At the HSE06 on r²SCAN geometries level, an O atom (neighbours Ga at 1.84 Å (which has 4 O), Ga at 1.92 Å (3 O), In at 2.11 Å (5 O); 2.52 Å from the defect) at an O vacancy holding one H (charge -1; as H on metal; the missing O was bonded to 1 In and 2 Ga; nearest metals Ga at 1.8 Å, In at 2.1 Å, Ga at 2.4 Å, In at 3.0 Å and Ga at 3.6 Å) in amorphous In-Ga oxide (In:Ga = 1:2) (remark: such values missed their lab check; a learned potential made the glass; it may ionize in a larger cell; metals trap two of the electrons, and in HSE06 such forms are almost never as stable as charge +1) shows a quadrupole coupling C_Q of ¹⁷O of 4.33 MHz and a field-gradient asymmetry η of 0.05. At the HSE06 on r²SCAN geometries level, a Zn atom (bonded to 4 O; 3.99 Å from the defect) at interstitial H (charge -1; as a hydroxyl; nearest metals Zn at 2.4 Å, Zn at 2.5 Å, Ga at 2.9 Å, Ga at 3.2 Å and In at 3.3 Å) in amorphous In-Ga-Zn oxide (In:Ga:Zn = 3:1:2) (remark: such values missed their lab check; a learned potential made the glass; it may ionize in a larger cell; metals trap two of the electrons, and in HSE06 such forms are almost never as stable as charge +1; includes a lasting rearrangement of the glass; the sign means little, as η is near 1) shows a quadrupole coupling C_Q of ⁶⁷Zn of -19.2 MHz. At the optB88-vdW//rev-vdW-DF2 level, H* + Ni(C2H5)Cl* → C2H6* + NiCl* on Al-terminated NiAl(100) (remark: the same calculation in rev-vdW-DF2 missed its lab check) shows an activation barrier from the separately adsorbed reactants of 1.09 eV. According to r2SCAN, the recoil ejection of H from the surface of Si(110), with one H on each top Si atom, then modified (added HF: 3.2 per nm²) (kick along the outward normal to the H atom, which has 1 H-Si bond to the surface and lies 0.03 Å below the highest atom, 1.25 nm² cell at 0 K) (remark: this method missed its lab check on differences between elements' cohesive energies) has a frozen-atom removal energy (to take neutral H far away with every atom frozen) of 3.87 eV. At the HSE06 on r²SCAN geometries level, an In atom (neighbours O at 2.11, 2.11, 2.13, 2.17, 2.27 and 2.37 Å; nearest metal In at 3.16 Å; 4.71 Å from the defect) at an O vacancy holding one H (charge 0; as H on metal; the missing O was bonded to 2 In and 1 Ga; nearest metals Ga at 2.0 Å, In at 2.0 Å, In at 2.1 Å, In at 3.7 Å and Ga at 3.7 Å) in amorphous InGaO_x (In/Ga = 1/1) (remark: a learned potential made the glass; it may ionize in a larger cell; this form is never the stable one in HSE06) shows a net s spin on the atom (in its PAW sphere) of 0.005 electrons, a net p spin on the atom (in its PAW sphere) of 0.002 electrons and a net d spin on the atom (in its PAW sphere) of 0.001 electrons. At the HSE06 level, Si on Al's site next to Si on Al's site in theta-Al2O3 (space group C2/m) (in its lowest form at each charge) (remark: the pair may not be bound; not checked against measurements) shows a relaxation volume (charge +2, Fermi level at the valence band top) of -3.1 Å³, a relaxation volume (charge +2, Fermi level at the conduction band bottom) of 11.5 Å³, a slope of the formation energy with tensile biaxial strain in the (001) plane (charge +2, Fermi level at the valence band top) of 27 meV/% and a slope of the formation energy with tensile strain under uniaxial stress along [100] (charge +2, Fermi level at the valence band top) of -11 meV/%. At the ωB97M-V/SMD//B3LYP-D4 level, aqueous Ga-P scission with HCl as the etching species (GaCl2(H2O)-PH2 cluster for GaP) (route starting with metal binding of the new group, in 1 M pre-associated etchant with 3 extra explicit solvent waters) (remark: this method missed its lab check; includes the metal's uptake of water; the metal may hold too few waters) shows a Gibbs energy of the first intermediate relative to the separated reactants (with the bond whole and no new group other than water on the metal, 25 °C) of -10.2 kJ/mol. At the PBEsol on HSE06 geometries level, the Cr_Al defect in w-AlN (charge +1, spin 1, about C3v symmetry, nucleus: Al with 4 N at 1.88 to 1.93 Å, 3.11 Å from the atom with the most spin, mean of 3 alike) (remark: the isotropic part lacks core polarization) shows an isotropic ²⁷Al hyperfine coupling a of 6.27 MHz and an axial ²⁷Al hyperfine coupling b (A∥ = a + 2b) of 0.93 MHz. According to PBEsol on r²SCAN+rVV10 geometries, an unsupported (001) nanosheet comprising 6 cationic layers of m-ZrO2 (P21/c) (dopants in the surface cation layer: 1 Ge for Zr in a bare 2×1 cell of 54 Å²) (remark: not checked against measurements) has a solution energy (taking up rutile GeO2 and giving off monoclinic ZrO2) of -0.560 eV per Ge and a change on doping in the vacuum-level step (face near the dopants minus far face) of -0.20 eV. At the r2SCAN level, a Ga atom (bonded to 4 O; 3.65 Å from the defect) at an O vacancy (charge 0; the missing O was bonded to 1 In, 1 Ga and 2 Zn; nearest metals Zn at 1.7 Å, In at 1.7 Å, Zn at 1.8 Å, Ga at 2.4 Å and Ga at 3.6 Å) in amorphous oxide with a metal composition of In:Ga:Zn = 1:4:1 (remark: not checked against measurements; a learned potential made the glass; with the core hole its sign may differ) shows an initial-state Ga 1s binding-energy shift (relative to its element's mean in the defect-free film) of 0.27 eV and an initial-state Ga 1s binding-energy shift (relative to the same atom without the defect) of 0.32 eV. At the r²SCAN with HSE06 band edges level, the Ir_Mg defect in MgAl2O4 spinel (optimal growth conditions for doping, Ir at 0 eV and Mg at -4.82 eV on a chemical-potential scale where the pure elements are 0) (remark: not checked against measurements) shows a formation energy with Fermi level at valence band top (charge +2) of -1.17 eV, a formation energy with Fermi level at valence band top (charge +1) of 1.03 eV, a formation energy with Fermi level at valence band top (charge 0) of 4.16 eV, a formation energy with Fermi level at valence band top (charge -1) of 9.82 eV, a formation energy with Fermi level at valence band top (charge -2) of 15.47 eV and a formation energy with Fermi level in mid gap of 4.16 eV. According to r2SCAN, an O atom (of a hydroxyl; neighbours Ga at 1.96 Å (which has 5 O), Ga at 2.22 Å (5 O), In at 2.29 Å (4 O); H at 0.972 Å; 0.97 Å from the defect) at interstitial H (charge -1; as a hydroxyl; nearest metals Ga at 2.5 Å, Ga at 2.5 Å, Ga at 2.8 Å, In at 2.8 Å and In at 3.0 Å) in amorphous oxide with a metal composition of In:Ga:Zn = 1:2:1 (remark: such values missed their lab check; a learned potential made the glass; it may ionize in a larger cell; metals trap two of the electrons, and in HSE06 such forms are almost never as stable as charge +1; includes a lasting rearrangement of the glass) has a quadrupole coupling C_Q of ¹⁷O of -5.85 MHz and a field-gradient asymmetry η of 0.58.